Calculated properties

Q: What does r2SCAN with spin–orbit coupling give for Mn2FeGe (F-43m)?
A: The magnetocrystalline anisotropy K is 1.19 MJ/m³ and the MCA energy is 0.13 meV per magnetic atom.

Task: estimate the r2SCAN with spin–orbit coupling result for Cr2NiIr9 (P4/mmm).
Answer: magnetocrystalline anisotropy K -3.80 MJ/m³ and MCA energy -1.3 meV per magnetic atom

Task: estimate the r2SCAN with spin–orbit coupling result for Mn2Se3 (C2/m).
Answer: magnetocrystalline anisotropy K 0.22 MJ/m³, MCA energy 0.073 meV per magnetic atom and anisotropy field 0.63 T

Task: estimate the r2SCAN with spin–orbit coupling result for TiNi9In2 (P4/mmm).
Answer: magnetocrystalline anisotropy K -0.043 MJ/m³ and MCA energy -0.0043 meV per magnetic atom

Task: estimate the r2SCAN with spin–orbit coupling result for ScCrP (P-62m).
Answer: magnetocrystalline anisotropy K 0.028 MJ/m³ and MCA energy 0.0078 meV per magnetic atom

Task: estimate the r2SCAN with spin–orbit coupling result for HfCoZn2 (Pmmn).
Answer: magnetocrystalline anisotropy K 0.67 MJ/m³ and MCA energy 0.24 meV per magnetic atom

Task: estimate the r2SCAN with spin–orbit coupling result for V2MnNiIr2Al2 (P-4m2).
Answer: magnetocrystalline anisotropy K -0.24 MJ/m³ and MCA energy -0.040 meV per magnetic atom

Task: estimate the r2SCAN with spin–orbit coupling result for V2CoPt6 (Fmmm).
Answer: magnetocrystalline anisotropy K 4.31 MJ/m³ and MCA energy 1.2 meV per magnetic atom

Task: estimate the r2SCAN with spin–orbit coupling result for Ti6Mn5Ru (Immm).
Answer: magnetocrystalline anisotropy K 0.028 MJ/m³ and MCA energy 0.0058 meV per magnetic atom

Task: estimate the r2SCAN with spin–orbit coupling result for ZrTiCo11 (Imm2).
Answer: magnetocrystalline anisotropy K 0.60 MJ/m³, MCA energy 0.053 meV per magnetic atom, anisotropy field 1.1 T, magnetic hardness parameter 0.66 and upper bound on (BH)_max 342 kJ/m³

Task: estimate the r2SCAN with spin–orbit coupling result for Mn2Pd2Au3 (C2/m).
Answer: magnetocrystalline anisotropy K 0.060 MJ/m³ and MCA energy 0.021 meV per magnetic atom

Task: estimate the r2SCAN with spin–orbit coupling result for Y5Fe2Te2 (Cmcm).
Answer: magnetocrystalline anisotropy K 0.16 MJ/m³ and MCA energy 0.12 meV per magnetic atom

Q: What does r2SCAN with spin–orbit coupling give for YFe (R-3m)?
A: The magnetocrystalline anisotropy K is 0.21 MJ/m³, the MCA energy is 0.060 meV per magnetic atom, the anisotropy field is 1.3 T, the magnetic hardness parameter is 1.30 and the upper bound on (BH)_max is 30 kJ/m³.

Q: What does r2SCAN with spin–orbit coupling give for CrNi5Pd2 (I4/mmm)?
A: The magnetocrystalline anisotropy K is -0.20 MJ/m³ and the MCA energy is -0.020 meV per magnetic atom.

Q: What does r2SCAN with spin–orbit coupling give for CrCoP2 (P21/m)?
A: The magnetocrystalline anisotropy K is 0.064 MJ/m³ and the MCA energy is 0.021 meV per magnetic atom.

Q: What does r2SCAN with spin–orbit coupling give for Gd2TeSe2 (Immm)?
A: The magnetocrystalline anisotropy K is 0.28 MJ/m³ and the MCA energy is 0.14 meV per magnetic atom.